DFT results

Q: What does DFT (r2SCAN) give for Nb₂V₄C₃P₃ (No. 15)?
A: The bare Drude plasma energy is 3.54 eV, the smallest principal value of unscreened ħω_p is 3.36 eV, the lowest bulk plasmon energy is 22.15 eV, the opaque-surface solar absorptance α_sol is 44 %, the fraction of daylight transmitted by a 10-nm-thick film is 24 % and the width of the photon-energy range with hyperbolic dispersion is 0.00 eV.

Q: What does hybrid DFT (HSE06) give for C₁₈H₁₄N₂O₄ (No. 2)?
A: The calculated VBM–CBM gap is 4.04 eV.